DFT results

crystal, symmetry, case, method, remark, net magnetization [Bohr magnetons per atom], measured
DyHBr2, P63/mmc, -, HSE06+D3(BJ), -, 1.25, -
cubic CoMnRhSi, "F-43m, No. 216", -, DFT-PBEsol, -, 1.25, -
tetragonal Co5NiTi, "P4/mmm, No. 123", with the lattice vectors of TiNiPt5, optB86b-vdW+SOC, doubtful, 1.13, -
tetragonal Br2Cl4K2Mn, "I4/mmm, No. 139", -, r2SCAN+SOC, -, 0.33, -
VGeO4, I-4, -2% uniaxial strain along [001], MS-PBEl, -, 0.17, -
monoclinic Gd3Na2RbS6, "C2/m, No. 12", -, DFT-r2SCAN, -, 1.75, -
rhombohedral CaNi4O8, "R-3m, No. 166", -, HISS, -, 0.15, -
CsFeF6, R-3m, on the lattice of FrFeF6, DFT-PBEsol, -, 0.38, -
orthorhombic AlCuNiPt, "Pmmm, No. 47", with the lattice vectors of AgPtCuAl, SCAN, -, 0.00, -
trigonal CN2TiV2, "P3m1, No. 156", -, AM05, -, 0.01, -
CuAl2-type FeGe2, -, uniaxial strain ε = -2.4% along [001], DFT-r2SCAN, -, 0.55, -
Nb3CrC4, Pm-3m, -2% biaxial strain in the (001) plane, LAK, -, 0.29, -
YNiO3, R-3c, on the lattice of LaNiO3, PBEsol+SOC, -, 0.12, -
tetragonal Ca2FeNPt, "P4/mmm, No. 123", -, DFT-r2SCAN, -, 0.62, -
cubic Heusler GaMn3, -, -, DFT-HSE06, -, 1.01, "GaMn3 (cubic D0_3, Fm-3m): saturation moment per atom 0.133 μB (film, 300 K, on V-buffered MgO, possible atomic disorder)"
cubic Ni3Ti, "Pm-3m, No. 221", with the lattice vectors of TiRh3, r2SCAN+rVV10, -, 0.00, -
trigonal Ga2NiRh3, "P-3m1, No. 164", -, DFT-r2SCAN, doubtful: two programs disagree under PBEsol, 0.30, -
ZnFeSe2, P-4m2, -, r2SCAN-L, not the ground state, 1.00, -
rhombohedral FeHf2Zn3, "R-3m, No. 166", -, DFT-r2SCAN, -, 0.00, -
rhombohedral AlBi2CrO6, "R3, No. 146", -, DFT-PBEsol, -, 0.30, -
monoclinic Cu4Fe2GeS8Si, "Pm, No. 6", -, HISS, -, 0.50, -
orthorhombic BiFe2O8Sb, "Immm, No. 71", uniaxial strain ε = +2.4% along [100], DFT (LDA), -, 0.00, -
tetragonal AgInMnZn, "P4mm, No. 99", uniaxial strain ε = -2.25% along [110], DFT (LDA), -, 0.84, -
Na2Ni3, C2/m, -, SOGGA, -, 0.21, -